With DFT (r2SCAN), we obtain for Ca8N4Se [F-43m, #216] a NLO coefficient d_powder of 32.4 pm/V, a maximum second-order NLO coefficient d for co-polarized fundamental and SH waves of 44.2 pm/V, a refractive index of 2.802 and a Miller's ratio of 0.101 pm/V.

With DFT (r2SCAN), we obtain for Sn3(PO4)F3 [R3] a NLO coefficient d_powder of 1.00 pm/V, a maximum second-order NLO coefficient d for co-polarized fundamental and SH waves of 1.46 pm/V and a Miller's ratio of 0.074 pm/V.

With DFT (r2SCAN), we obtain for MgSc2HfO6 [R3, #146] a NLO coefficient d_powder of 2.07 pm/V, a maximum second-order NLO coefficient d for co-polarized fundamental and SH waves of 2.95 pm/V and a Miller's ratio of 0.072 pm/V.

With DFT (r2SCAN), we obtain for junitoite (CaZn2Si2O7·H2O) a NLO coefficient d_powder of 0.31 pm/V, a maximum second-order NLO coefficient d for co-polarized fundamental and SH waves of 0.47 pm/V and a Miller's ratio of 0.051 pm/V.

With DFT (r2SCAN), we obtain for Ag3WO3F3 [R3, #146] a NLO coefficient d_powder of 5.06 pm/V, a maximum second-order NLO coefficient d for co-polarized fundamental and SH waves of 7.41 pm/V and a Miller's ratio of 0.186 pm/V.

With DFT (r2SCAN), we obtain for La2Cu2O2SeS [P4mm] a NLO coefficient d_powder of 1.27 pm/V, a maximum second-order NLO coefficient d for co-polarized fundamental and SH waves of 1.52 pm/V and a Miller's ratio of 0.006 pm/V.

Calculations on BaSeS2 [P-42_1m, #113] with DFT (r2SCAN) yield a NLO coefficient d_powder of 1.42 pm/V, a maximum second-order NLO coefficient d for co-polarized fundamental and SH waves of 1.94 pm/V and a Miller's ratio of 0.010 pm/V.

With DFT (r2SCAN), we obtain for Hg2BeTe3 [Cmc21] a NLO coefficient d_powder of 84.1 pm/V, a maximum second-order NLO coefficient d for co-polarized fundamental and SH waves of 160 pm/V and a Miller's ratio of 0.106 pm/V.

With DFT (r2SCAN), we obtain for PtSi3P2 [P1] a NLO coefficient d_powder of 59.9 pm/V, a maximum second-order NLO coefficient d for co-polarized fundamental and SH waves of 130 pm/V and a Miller's ratio of 0.017 pm/V.

With DFT (r2SCAN), we obtain for quartz-type BAsO4 [P3_121, #152] a NLO coefficient d_powder of 1.33 pm/V, a maximum second-order NLO coefficient d for co-polarized fundamental and SH waves of 1.92 pm/V and a Miller's ratio of 0.150 pm/V.

With DFT (r2SCAN), we obtain for CaHAsO4·2H2O [Cc] a NLO coefficient d_powder of 0.50 pm/V, a maximum second-order NLO coefficient d for co-polarized fundamental and SH waves of 0.76 pm/V and a Miller's ratio of 0.121 pm/V.

With DFT (r2SCAN), we obtain for Al17O21N3 [P1, #1] a NLO coefficient d_powder of 0.10 pm/V, a maximum second-order NLO coefficient d for co-polarized fundamental and SH waves of 0.17 pm/V and a Miller's ratio of 0.010 pm/V.

With DFT (r2SCAN), we obtain for Li10N3Br [P-6m2] a NLO coefficient d_powder of 0.52 pm/V, a maximum second-order NLO coefficient d for co-polarized fundamental and SH waves of 0.76 pm/V and a Miller's ratio of 0.012 pm/V.

With DFT (r2SCAN), we obtain for defect chalcopyrite HgAl2S4 a NLO coefficient d_powder of 12.9 pm/V, a maximum second-order NLO coefficient d for co-polarized fundamental and SH waves of 17.7 pm/V and a Miller's ratio of 0.167 pm/V.

Calculations on Ca4Hf4O11 [Pm, #6] with DFT (r2SCAN) yield a NLO coefficient d_powder of 14.5 pm/V, a maximum second-order NLO coefficient d for co-polarized fundamental and SH waves of 20.6 pm/V and a Miller's ratio of 0.197 pm/V.

Calculations on TlZnAsO4 [P2_1, #4] with DFT (r2SCAN) yield a NLO coefficient d_powder of 1.30 pm/V, a maximum second-order NLO coefficient d for co-polarized fundamental and SH waves of 2.83 pm/V and a Miller's ratio of 0.079 pm/V.